Computed values

crystal; space group; method; imaginary part of the interband dielectric function at 3 eV; imaginary part of the interband dielectric function at 5 eV
TaMo3; P4/nmm; r2SCAN; 23; 20